Computed values

formula; space group; method; calculated Eg^dir − Eg (TASK) [eV]
L21 Ru₂SnTi; -; TASK; 0.09
Ba2YUO6; Fm-3m; TASK; 0.00